rev-vdW-DF2 run on InSiSe3 (R-3) finished: average volume per atom = 25 Å³/atom
r²SCAN+U run on VPt2O6 (C2/m) finished: average volume per atom = 11 Å³/atom